DFT results

Q: What does HSE03 give for the (10-10) surface of Zr3Te2S (R32) (9.2 Å film)?
A: The calculated bandgap energy is 0.00 eV.

Q: What does DFT-r2SCAN give for orthorhombic ZnHg2TeS2 (Imm2, No. 44)?
A: The volume per atom is 26.6 Å³/atom.

Q: What does PET-OMat-S (machine-learned potential) give for a (110) slab of cubic trichromium silicide (Fm-3m, No. 225) (film thickness 8.0 Å)?
A: The surface energy per unit area is 2.24 J m⁻².

Q: What does DFT-PBEsol give for monoclinic ZnMg2CdS3Se (Cm, No. 8)?
A: The harmonic average of the effective mass of holes over crystal directions is 0.479 m_0, the max. Γ phonon freq. (computed cell) is 341.0 1/cm and the ΔH_mix relative to CdZn3S3Se (R3m) and CdMg3S3Se (R3m) is 5.479 meV atom⁻¹.